Simulation summary

With revPBE, we obtain for Ag (Im-3m, #229) (remark: doubtful: it includes the strain energy of another functional's geometry) an energy relative to fcc of 22.24 meV atom⁻¹.